{"compound": "V7Pt", "space_group": "I4/mmm", "method": "r2SCAN meta-GGA", "mean atomic volume [Å³ per atom]": 13.3}
{"compound": "Ca4Cd2AsPSb2", "space_group": "#8", "method": "DFT-LDA", "mean atomic volume [Å³ per atom]": 25.4}
{"compound": "As2S2Se", "space_group": "#14", "method": "rVV10", "remark": "doubtful: it relaxed to a cell whose proportions differ from the given one's by over 8%", "mean atomic volume [Å³ per atom]": 24.7}
{"compound": "CoSiGe", "space_group": "#129", "method": "PET-OMat-S (machine-learned potential)", "mean atomic volume [Å³ per atom]": 14.0}